Computed values

According to r2SCAN+rVV10, the (210) surface of (C2H6)(CH4)(HCl)2(PCl2F) in P-1 has a surface formation energy of 0.1 J/m2. At the r2SCAN+rVV10 level, the (100) surface plane of PbAuF<sub>5</sub> in C2/c, no. 15 (remark: perhaps lowered by a distortion) shows a surface formation energy of 0.2 J/m2. At the r2SCAN meta-GGA level, the (111) surface plane of LaSeS in Pnma, no. 62 shows a surface formation energy of 0.6 J/m2. According to DFT (PBEsol), the (0001) surface plane of LuScVMoC<sub>4</sub> in P-6m2, no. 187 has a surface formation energy of 2.5 J/m2. According to r2SCAN+rVV10, the (10-1) surface plane of AgOCN in P2<sub>1</sub>/m, no. 11 has a surface formation energy of 0.2 J/m2. At the r2SCAN meta-GGA level, the (210) surface plane of cubic KTaO<sub>3</sub> shows a surface formation energy of 1.2 J/m2. At the r2SCAN meta-GGA level, the (10-2) surface of Bi2Cu3PdO7 in P2/m (remark: may be polar) shows a surface formation energy of 0.8 J/m2. At the r2SCAN meta-GGA level, the (100) surface plane of Si<sub>11</sub>As<sub>4</sub> in C2/m, no. 12 shows a surface formation energy of 0.9 J/m2. At the r2SCAN+rVV10 level, the (010) surface plane of Al<sub>4</sub>SbAs<sub>3</sub> in Pmn2<sub>1</sub>, no. 31 shows a surface formation energy of 0.8 J/m2. At the DFT (PBEsol) level, the (110) surface of Mo2TcGe in P42/mmc shows a surface formation energy of 2.3 J/m2. According to DFT (PBEsol), the (21-31) surface of Ti3Co3BeB2 in P-62m (no spin) has a surface formation energy of 3.2 J/m2. According to r2SCAN meta-GGA, the (201) surface plane of Tl<sub>3</sub>BiO<sub>3</sub> in P2<sub>1</sub>3, no. 198 (remark: perhaps lowered by a distortion) has a surface formation energy of 0.2 J/m2. At the r2SCAN meta-GGA level, the (10-1) surface plane of HgVO<sub>3</sub> in P-1, no. 2 shows a surface formation energy of 0.4 J/m2. At the r2SCAN meta-GGA level, the (12-33) surface plane of Ca<sub>3</sub>Mg<sub>6</sub>SnGeSi<sub>3</sub> in P6<sub>3</sub>, no. 173 (remark: may be polar) shows a surface formation energy of 1.0 J/m2. At the r2SCAN meta-GGA level, the (101) surface plane of HfAl<sub>2</sub>Ge in I4/mmm, no. 139 shows a surface formation energy of 1.3 J/m2. According to r2SCAN meta-GGA, the (11-23) surface plane of Mo<sub>3</sub>C<sub>2</sub> in R-3c, no. 167 has a surface formation energy of 2.4 J/m2. According to r2SCAN meta-GGA, the (010) surface of IrPtP4 in Pbca has a surface formation energy of 1.7 J/m2. According to r2SCAN meta-GGA, the (0001) surface plane of Ti<sub>3</sub>Co<sub>2</sub>Cu<sub>2</sub>Sb<sub>4</sub> in R-3m, no. 166 has a surface formation energy of 0.9 J/m2. At the r2SCAN meta-GGA level, the (111) surface of Cs4Al3Ti4BO16 in I-42m (remark: may be polar) shows a surface formation energy of 1.2 J/m2. According to r2SCAN+D4, the (001) surface plane of (BF<sub>3</sub>)(SeOF<sub>2</sub>)(CF<sub>4</sub>)<sub>2</sub> in P1, no. 1 has a surface formation energy of 0.1 J/m2. According to r2SCAN meta-GGA, the (10-12) surface plane of Ba<sub>3</sub>Sn<sub>2</sub>SbO<sub>9</sub> in P-3m1, no. 164 has a surface formation energy of 0.9 J/m2. At the DFT (PBEsol) level, the (210) surface of Nb6AlSn in Pm-3 shows a surface formation energy of 2.2 J/m2. According to r2SCAN+rVV10, the (310) surface plane of bcc SF<sub>6</sub> in Im-3m, no. 229 (remark: perhaps lowered by a distortion) has a surface formation energy of 0.1 J/m2. According to r2SCAN meta-GGA, the (102) surface plane of Pd<sub>3</sub>Si<sub>2</sub> in P2<sub>1</sub>/m, no. 11 (remark: perhaps lowered by a distortion) has a surface formation energy of 1.2 J/m2. At the r2SCAN meta-GGA level, the (12-32) surface plane of Zn<sub>3</sub>TeO<sub>6</sub> in R-3, no. 148 shows a surface formation energy of 1.1 J/m2. According to r2SCAN meta-GGA, the (113) surface plane of ReRuOsB<sub>6</sub> in Ama2, no. 40 has a surface formation energy of 3.0 J/m2. At the r2SCAN meta-GGA level, the (111) surface plane of Ta<sub>5</sub>W<sub>4</sub>B<sub>2</sub> in Cmmm, no. 65 shows a surface formation energy of 3.2 J/m2. At the r2SCAN meta-GGA level, the (106) surface plane of Rb<sub>3</sub>Zn<sub>4</sub>As<sub>4</sub>Br in Amm2, no. 38 shows a surface formation energy of 0.3 J/m2. At the r2SCAN meta-GGA level, the (311) surface plane of NbRuB in Pmma, no. 51 shows a surface formation energy of 2.8 J/m2. According to r2SCAN+rVV10, the (11-20) surface plane of CsTaF<sub>6</sub> in R-3, no. 148 has a surface formation energy of 0.2 J/m2. At the r2SCAN meta-GGA level, the (110) surface of MnCoSi4 in Cmce (no spin) shows a surface formation energy of 1.8 J/m2. At the r2SCAN meta-GGA level, the (011) surface plane of ZrTi<sub>3</sub> in Pmmn, no. 59 shows a surface formation energy of 2.1 J/m2.